crystal, symmetry, case, functional, remark, result
trigonal Ga2Rb2Sb2O7, P-3m1, -, HSE06 hybrid DFT, -, calculated band gap 4.56 eV
β-Ta2H, C222, (001) surface, "RPA, on RPBE's structures", -, adsorption energy of CO in the RPA -2.87 eV
tetragonal GaCd2CuTe4, I-4, -, r2SCAN+rVV10, -, shear modulus 19 GPa; Young's modulus 51 GPa
Sn11RuO24, Pmmm, -, HSE06 hybrid DFT, -, calculated band gap 2.37 eV
Mg5Ta3N8, R-3m, (01-12) surface, "PET-MAD, on structures that it relaxed and DFT didn't", "on the Mg3TaN4 side of (01−12), next to N and Ta", "barrier to splitting gaseous H2 by a learned potential, which relaxed the structures 0.382 eV; transition-state energy for splitting H2 by a learned potential, which relaxed the structures 0.38 eV; energy of H2's fragments side by side by a learned potential, which relaxed the structures -0.30 eV"
Al2Te2S, Pmmn, -, optB86b-vdW, -, density 3.91 g/cm³; energy above competing phases 36 meV/atom
SrCdGeS4, Ama2, (110) surface, band alignment in G0W0 (on r2SCAN's bands), -, ionisation energy by G0W0 7.44 eV; electron affinity by G0W0 3.50 eV
trigonal Mg3SeS2, P-3m1, -, HSE06 hybrid DFT, -, calculated least direct gap 3.90 eV; calculated band gap with spin-orbit coupling 2.81 eV
orthorhombic IrFeMg, Imma, -, r2SCAN meta-GGA, -, largest atomic moment 3.06 μB; magnetisation 0.00 T; size of the spin polarisation at Fermi level 0.00 %; lead of parallel spins over the best other order -106 meV per magnetic atom
orthorhombic AuY2Ge, Amm2, -, DFT (PBEsol), -, shear modulus 47 GPa; Young's modulus 120 GPa
LiTaWO6, P-421m, -, r2SCAN+rVV10, -, shear modulus 73 GPa; Young's modulus 184 GPa
InTe2Se, P21/m, (10-1) surface, r2SCAN+rVV10, -, surface energy 0.31 J/m²
tetragonal FeCu4Se4, I-42m, (112) surface, r2SCAN meta-GGA, -, adsorption energy of H by r2SCAN 0.00 eV
tetragonal FeTi3As2, P-4m2, -, r2SCAN meta-GGA, -, volume 15.1 Å³ per atom
cubic CdAgSb, F-43m, -, r2SCAN meta-GGA, -, bulk modulus 68 GPa
Er3As2Te, P-3m1, -, r2SCAN+rVV10, -, energy of formation -1.78 eV per atom
tetragonal VTiC, I-42d, B at an interstitial site, r2SCAN meta-GGA, -, binding energy of one added B atom 0.35 eV; volume that one added B atom takes up 3.2 Å³; change of the cell's net moment with one B atom added 0.00 μB
Magnéli phase V6O11, -, -, r2SCAN+U+rVV10, -, density 4.69 g/cm³; energy above competing phases 1 meV/atom
As5Se8, F-43m, (100) surface, r2SCAN+rVV10, -, work function 4.89 eV
monoclinic Zn4Cu5Te3O18, C2/c, -, r2SCAN meta-GGA, -, shear modulus 40 GPa; Young's modulus 109 GPa
orthorhombic ZrLa2O5, Pnma, -, r2SCAN meta-GGA, -, energy of formation -3.74 eV per atom
WFe15P64, P1, -, r2SCAN meta-GGA, -, bulk modulus 145 GPa
triclinic Zr7N8, P-1, -, OFR2, -, density 6.63 g/cm³; states at Fermi level 0.23 per eV per atom
monoclinic lithium tetrabromopalladate(II), C2/m, (20-1) surface, r2SCAN+rVV10, -, ionization potential 6.20 eV
orthorhombic Al2Rh5Si, Pbam, -, r2SCAN meta-GGA, -, volume 13.3 Å³ per atom
orthorhombic Te2SeO7, Pmn21, -, r2SCAN meta-GGA, -, shear modulus 18 GPa; Young's modulus 45 GPa
tetragonal DySeF, P4/nmm, -, HSE06+D3, 4f levels left out, calculated least direct gap 1.59 eV; calculated band gap with spin-orbit coupling 1.39 eV
cubic HfZnF6, Fm-3m, -, r2SCAN+rVV10, -, net moment 0.00 μB per atom
monoclinic bismuth disulfide, C2/m, -, r2SCAN+D4, -, exfoliation energy 26.0 meV/Å²; exfoliation energy without the dispersion term 13.05 meV/Å²
InAlTe3, Cc, -, HSE06 hybrid DFT, -, calculated least direct gap 1.81 eV
tetragonal Ta2TiB2, P4/mbm, (001) surface, r2SCAN meta-GGA, -, surface energy 3.46 J/m²
tetragonal Bi2PrO4Cl, P4/mmm, -, HSE06 hybrid DFT, 4f levels left out, calculated band gap 2.18 eV